Calculated properties

crystal  symmetry  functional  shear modulus μ [GPa]  Young modulus [GPa]
Na2ScRhSi4O12  P2/c  r2SCAN  67  170
tetragonal Y2NiRhBi2 intermetallic  #115  r2SCAN  42  110
orthorhombic mercury zinc telluride (HgZn3Te4)  #31  r²SCAN+rVV10  21  56
cubic neodymium copper antimonide (Nd3Cu3Sb4)  #220  r2SCAN  53  129